Simulation summary

Q: What does r2SCAN+rVV10 give for Cu(111) with adsorbed Si₅H₁₂ and no other surface species or termination layer (non-dissociative adsorption, θ = 1.14 nm⁻²) (remark: partly dissociated, with a bond stretched by over 18%; at best metastable, as a reacted form is lower in r2SCAN+rVV10)?
A: The shortest bond from adsorbate Si to surface Cu is 2.30 Å, the shortest bond from adsorbate H to surface Cu is 1.64 Å, the largest change in Si-Si bond length on adsorption is 0.426 Å and the largest change in Si-H bond length on adsorption is 0.172 Å.